Computed values

[DFT-PBEsol] Hf₉Mg₂CaP₃ (P-3m1): volume = 22.6 Å³ per atom
[PBEsol+DMFT] LiSr2RuO6 (I4/m): largest lasting moment of a d shell in the paramagnet = 0.466 μB, largest instantaneous moment of a d shell = 1.748 μB, mass enhancement of the quasiparticles = 1.252
[DFT-r2SCAN] In₅P₂As₃ (I-4m2): lattice constant a = 4.265 Å, lattice constant c = 30.09 Å, density = 5.224 g/cm³, mean distance to the nearest neighbour = 2.604 Å
[HSE06+D3(BJ)] C₁₀H₁₂Cl₂AgN₄O₂ (P-1) (remark: doubtful: a missing or small moment may come from starting with too little spin, or none): density of states within about 0.4 eV of the Fermi level = 0.079 states/eV per atom